r2SCAN meta-GGA run on Y₈GeSe₃S₃ in R-3m finished: plasma frequency = 2.47 eV, rms Fermi velocity = 3.96 ×10⁵ m/s, resistivity times mean free path = 34.9 ×10⁻¹⁶ Ω m², lowest plasma frequency = 2.02 eV, highest plasma frequency = 2.66 eV, resistivity times mean free path along best axis = 30.5 ×10⁻¹⁶ Ω m²
r2SCAN meta-GGA run on Zn₉Au₂Y in I4₁/amd finished: plasma frequency = 4.16 eV, rms Fermi velocity = 7.05 ×10⁵ m/s, resistivity times mean free path = 21.5 ×10⁻¹⁶ Ω m², lowest plasma frequency = 3.67 eV, highest plasma frequency = 4.39 eV, resistivity times mean free path along best axis = 19.9 ×10⁻¹⁶ Ω m²
r2SCAN meta-GGA run on Y2PdZn2 in C2/m finished: plasma frequency = 3.20 eV, rms Fermi velocity = 3.69 ×10⁵ m/s, resistivity times mean free path = 19.5 ×10⁻¹⁶ Ω m², lowest plasma frequency = 2.13 eV, highest plasma frequency = 4.06 eV, resistivity times mean free path along best axis = 12.7 ×10⁻¹⁶ Ω m²
r2SCAN meta-GGA run on SrZn7Al5 in Imm2 finished: plasma frequency = 5.53 eV, rms Fermi velocity = 8.13 ×10⁵ m/s, resistivity times mean free path = 14.1 ×10⁻¹⁶ Ω m², lowest plasma frequency = 4.58 eV, highest plasma frequency = 6.51 eV, resistivity times mean free path along best axis = 11.2 ×10⁻¹⁶ Ω m²
r2SCAN meta-GGA run on SnPd₂La in Pnma finished: plasma frequency = 1.95 eV, rms Fermi velocity = 3.20 ×10⁵ m/s, resistivity times mean free path = 45.9 ×10⁻¹⁶ Ω m², lowest plasma frequency = 1.46 eV, highest plasma frequency = 2.37 eV, resistivity times mean free path along best axis = 29.7 ×10⁻¹⁶ Ω m²
r2SCAN meta-GGA run on V2P in Pnma finished: plasma frequency = 3.59 eV, rms Fermi velocity = 3.11 ×10⁵ m/s, resistivity times mean free path = 12.8 ×10⁻¹⁶ Ω m², lowest plasma frequency = 3.30 eV, highest plasma frequency = 3.98 eV, resistivity times mean free path along best axis = 10.6 ×10⁻¹⁶ Ω m²
r2SCAN meta-GGA run on Fe₈Sc₃Y in R3m finished: plasma frequency = 3.17 eV, rms Fermi velocity = 2.52 ×10⁵ m/s, resistivity times mean free path = 16.0 ×10⁻¹⁶ Ω m², lowest plasma frequency = 3.04 eV, highest plasma frequency = 3.24 eV, resistivity times mean free path along best axis = 15.9 ×10⁻¹⁶ Ω m²
r2SCAN meta-GGA run on CrMo₆W₅ in Immm finished: plasma frequency = 5.67 eV, rms Fermi velocity = 6.06 ×10⁵ m/s, resistivity times mean free path = 10.0 ×10⁻¹⁶ Ω m², lowest plasma frequency = 5.56 eV, highest plasma frequency = 5.76 eV, resistivity times mean free path along best axis = 9.65 ×10⁻¹⁶ Ω m²